gold tin antimonide (AuSn<sub>4</sub>Sb<sub>5</sub>) in I4/mmm, tetragonal was studied in r²SCAN+rVV10, where its modulus of elasticity in shear equals 27.0 GPa, its Young's modulus equals 71.1 GPa, its Poisson's ratio equals 0.32, its density equals 7.81 g/cm³, its modulus of hydrostatic compression equals 64.8 GPa and its Ranganathan–Ostoja-Starzewski anisotropy index equals 2.9.
CuScHfS4 in Imma was studied in DFT-r2SCAN, where its modulus of elasticity in shear equals 39.3 GPa, its Young's modulus equals 102 GPa, its Poisson's ratio equals 0.30, its density equals 4.92 g/cm³, its modulus of hydrostatic compression equals 85.9 GPa and its Ranganathan–Ostoja-Starzewski anisotropy index equals 0.27.
KSrBe<sub>2</sub>(BO<sub>3</sub>)<sub>2</sub>F in P6<sub>3</sub>/m, hexagonal was studied in DFT-r2SCAN, where its modulus of elasticity in shear equals 46.3 GPa, its Young's modulus equals 121 GPa, its Poisson's ratio equals 0.31, its density equals 3.14 g/cm³, its modulus of hydrostatic compression equals 98.8 GPa and its Ranganathan–Ostoja-Starzewski anisotropy index equals 1.3.
BaPd(IO<sub>3</sub>)<sub>4</sub> in P1, triclinic was studied in DFT-r2SCAN, where its modulus of elasticity in shear equals 17.7 GPa, its Young's modulus equals 42.0 GPa, its Poisson's ratio equals 0.19, its density equals 5.15 g/cm³, its modulus of hydrostatic compression equals 20.9 GPa and its Ranganathan–Ostoja-Starzewski anisotropy index equals 1.0.